DFT results

r2SCAN with semicore states predicts that an O atom (bonded to 1 In, 2 Ga and 1 Zn at 1.98 to 2.29 Å) in amorphous In-Ga-Zn oxide (In:Ga:Zn = 2:2:1) (defect-free, quenched sample 6) (remark: such values missed their lab check; a learned potential made the glass) has a quadrupole coupling C_Q of ¹⁷O of -2.47 MHz.
r2SCAN gives an O atom (bonded to 1 In, 2 Ga and 1 Zn; 3.48 Å from the defect) at an O vacancy holding two H (charge 0; as two H on metals; the missing O was bonded to 2 In, 1 Ga and 1 Zn; nearest metals In at 1.8 Å, Ga at 2.1 Å, Zn at 2.4 Å, In at 2.4 Å and In at 3.4 Å) in non-crystalline In–Ga–Zn oxide with [In]:[Ga]:[Zn] = 2:3:1 (remark: such values missed their lab check; a learned potential made the glass) a quadrupole coupling C_Q of ¹⁷O of 4.19 MHz and a field-gradient asymmetry η of 0.69.
LAK on r2SCAN geometries gives an O atom (bonded to 2 Ga and 1 Zn; to 1 In, 1 Ga and 1 Zn without the defect; 1.69 Å from the defect) at an O vacancy (charge +2; the missing O was bonded to 1 Ga and 3 Zn; nearest metals Zn at 2.1 Å, Zn at 2.1 Å, Ga at 2.1 Å, Zn at 2.3 Å and Ga at 3.1 Å) in amorphous-phase InGaZnO4 (remark: such values missed their lab check; a learned potential made the glass; the sign means little, as η is near 1) a quadrupole coupling C_Q of ¹⁷O of 4.29 MHz.
r2SCAN gives an O atom (bonded to 1 Ga and 2 Zn at 1.83 to 1.97 Å) (the higher in coupling of 2 such) in amorphous oxide of Ga and Zn in the atomic ratio 1:1 (undefected host, quenched structure no. 1) (remark: such values missed their lab check; a learned potential made the glass) a quadrupole coupling C_Q of ¹⁷O of 4.06 MHz and a field-gradient asymmetry η of 0.31.
HSE06 on r2SCAN geometries predicts that an O atom (bonded to 4 Ga; 2.90 Å from the defect) at an O vacancy (charge +2; the missing O was bonded to 3 Ga; nearest metals Ga at 2.3 Å, Ga at 2.4 Å, Ga at 2.7 Å, Ga at 3.0 Å and Ga at 3.3 Å) in amorphous-phase Ga2O3 (remark: such values missed their lab check; a learned potential made the glass) has a quadrupole coupling C_Q of ¹⁷O of 3.25 MHz.
HSE06 on r2SCAN geometries predicts that an O atom (bonded to 4 Zn; 3.00 Å from the defect) at an O vacancy holding one H (charge +1; as H on metal; the missing O was bonded to 1 In and 3 Zn; nearest metals Zn at 1.6 Å, Zn at 2.3 Å, In at 2.3 Å, Zn at 2.9 Å and Zn at 3.6 Å) in amorphous In-Zn oxide (In:Zn = 1:2) (remark: such values missed their lab check; a learned potential made the glass; includes a lasting rearrangement of the glass) has a quadrupole coupling C_Q of ¹⁷O of 2.42 MHz.
r2SCAN gives an O atom (bonded to 1 In and 2 Ga at 1.84 to 2.18 Å) in non-crystalline In–Ga–Zn oxide with [In]:[Ga]:[Zn] = 1:2:1 (undefected host, quenched structure no. 2) (remark: such values missed their lab check; a learned potential made the glass) a quadrupole coupling C_Q of ¹⁷O of 4.92 MHz and a field-gradient asymmetry η of 0.85.
LAK on r2SCAN geometries predicts that an O atom (neighbours Ga at 1.86 Å (which has 4 O), Zn at 1.97 Å (4 O), In at 2.14 Å (5 O); 2.59 Å from the defect) at an O vacancy holding two H (charge 0; as two H on metals; the missing O was bonded to 1 In, 1 Ga and 2 Zn; nearest metals Zn at 1.7 Å, Ga at 1.9 Å, Zn at 2.3 Å, In at 2.4 Å and Zn at 3.5 Å) in non-crystalline In–Ga–Zn oxide with [In]:[Ga]:[Zn] = 1:3:2 (remark: such values missed their lab check; a learned potential made the glass) has a quadrupole coupling C_Q of ¹⁷O of 5.15 MHz and a field-gradient asymmetry η of 0.75.
LAK on r2SCAN geometries predicts that an O atom (bonded to 3 In and 1 Ga; 3.04 Å from the defect) at interstitial H (charge +1; as a hydroxyl; nearest metals In at 2.5 Å, In at 2.6 Å, In at 2.8 Å, In at 2.9 Å and In at 2.9 Å) in amorphous In-Ga oxide (In:Ga = 3:1) (remark: such values missed their lab check; a learned potential made the glass) has a quadrupole coupling C_Q of ¹⁷O of 2.26 MHz.
HSE06 on r2SCAN geometries gives an O atom (bonded to 2 In and 2 Zn; 3.23 Å from the defect) at an O vacancy holding two H (charge 0; as two H on metals; the missing O was bonded to 2 In and 2 Zn; nearest metals Zn at 2.0 Å, In at 2.1 Å, In at 2.2 Å, Zn at 2.5 Å and Zn at 3.4 Å) in amorphous In-Ga-Zn oxide (In:Ga:Zn = 2:1:1) (remark: such values missed their lab check; a learned potential made the glass) a quadrupole coupling C_Q of ¹⁷O of -4.09 MHz.
HSE06 on r2SCAN geometries gives an O atom (bonded to 1 In, 1 Ga and 1 Zn; 3.42 Å from the defect) at interstitial H (charge +1; as a hydroxyl; nearest metals Zn at 2.2 Å, Ga at 2.5 Å, Ga at 2.8 Å, Zn at 2.8 Å and In at 3.0 Å) in amorphous In-Ga-Zn oxide (In:Ga:Zn = 3:1:2) (remark: such values missed their lab check; a learned potential made the glass) a quadrupole coupling C_Q of ¹⁷O of 6.08 MHz.
HSE06 on r2SCAN geometries predicts that an O atom (bonded to 1 In and 3 Ga; to 1 In and 2 Ga without the defect; 3.01 Å from the defect) at an O vacancy holding one H (charge +1; as H on metal; the missing O was bonded to 3 Ga; nearest metals Ga at 1.8 Å, Ga at 2.3 Å, Ga at 2.8 Å, Ga at 3.0 Å and Ga at 3.1 Å) in non-crystalline In–Ga–Zn oxide with [In]:[Ga]:[Zn] = 1:4:1 (remark: such values missed their lab check; a learned potential made the glass) has a quadrupole coupling C_Q of ¹⁷O of 5.09 MHz.